We ran DFT-r2SCAN on the La-Cu-Al compound La2Cu3Al (space group No. 194) and found that its mean Bader charge on lanthanum atoms is 1.13 e, its mean Bader charge on copper atoms is -0.88 e and its mean Bader charge on aluminum atoms is 0.39 e.